Computed values

the lanthanum indium copper oxide LaIn₃Cu₄O₈ [#166] was studied in DFT (PBEsol), where its single-crystal elastic constant C33 equals 298.7 GPa, its single-crystal elastic constant C44 equals 15.94 GPa, its Poisson's ratio νH in the Hill approximation equals 0.383, its aggregate compressional wave velocity VP equals 5.204 km/s, its vt (polycrystal) equals 2.270 km/s and its Debye temperature derived from elastic moduli equals 312.6 K.
Within DFT (PBEsol), Mg2In2O5 [R3m] is found to have a single-crystal elastic constant C33 of 199.0 GPa, a single-crystal elastic constant C44 of 47.08 GPa, a Poisson's ratio νH in the Hill approximation of 0.350, an aggregate compressional wave velocity VP of 6.199 km/s, a vt (polycrystal) of 2.979 km/s and a Debye temperature derived from elastic moduli of 424.6 K.
MgS2O6 [R3] was studied in HSE06+D3(BJ), where its single-crystal elastic constant C33 equals 29.68 GPa, its single-crystal elastic constant C44 equals 2.98 GPa and its Poisson's ratio νH in the Hill approximation equals 0.230.
BiSeO [#139] was studied in DFT (PBEsol), where its single-crystal elastic constant C33 equals 115.4 GPa, its single-crystal elastic constant C44 equals 4.78 GPa and its Poisson's ratio νH in the Hill approximation equals 0.385.
Within DFT (PBEsol), the Y-Au-Zn compound Y₃AuZn₂ [#164] is found to have a single-crystal elastic constant C33 of 129.8 GPa, a single-crystal elastic constant C44 of 32.05 GPa, a direction-averaged Drude plasma frequency of 3.350 eV, an unscreened plasma energy in the basal plane of 3.644 eV, a c-axis Drude plasma frequency of 2.665 eV and a product of resistivity and electron mean free path, averaged over directions of 17.45 10⁻¹⁶ Ω m².
Within DFT (PBEsol), the lead silver sulfide PbAg₂S₂ [#164] is found to have a single-crystal elastic constant C33 of 98.61 GPa, a single-crystal elastic constant C44 of 25.76 GPa, a Poisson's ratio νH in the Hill approximation of 0.360, an aggregate compressional wave velocity VP of 3.623 km/s, a vt (polycrystal) of 1.692 km/s and a Debye temperature derived from elastic moduli of 204.6 K.
Within DFT (PBEsol), the Y-Ti-Nb-Ir compound YTiNbIr₂ [#119] is found to have a single-crystal elastic constant C33 of 245.0 GPa, a single-crystal elastic constant C44 of 42.92 GPa, a direction-averaged Drude plasma frequency of 3.763 eV, an unscreened plasma energy in the basal plane of 4.002 eV, a c-axis Drude plasma frequency of 3.232 eV and a product of resistivity and electron mean free path, averaged over directions of 14.24 10⁻¹⁶ Ω m².
the Sr-Ir-Cu compound Sr₂Ir₃Cu [#166] was studied in DFT (PBEsol), where its single-crystal elastic constant C33 equals 197.8 GPa, its single-crystal elastic constant C44 equals 47.24 GPa, its direction-averaged Drude plasma frequency equals 3.480 eV, its unscreened plasma energy in the basal plane equals 4.082 eV, its c-axis Drude plasma frequency equals 1.732 eV and its product of resistivity and electron mean free path, averaged over directions equals 13.10 10⁻¹⁶ Ω m².